First-principles data

[r²SCAN+rVV10] Y6In2CO [Fm-3m], neutral In interstitial, 30-atom cell: density of states within about 0.4 eV of the Fermi level = 0.463 states/eV per atom
[r²SCAN+SOC] MAX-phase GaV2C, point defect Pb_Ga, 1 out of 8: density of states within about 0.4 eV of the Fermi level = 0.597 states/eV per atom
[DFT-HSE06] rutile tungsten(IV) oxide: density of states within about 0.4 eV of the Fermi level = 0.183 states/eV per atom
[DFT-HSE06] NbHf3C2Si2 [P3m1, No. 156], point defect Hf_Nb[0], supercell of 32 atoms: density of states within about 0.4 eV of the Fermi level = 0.321 states/eV per atom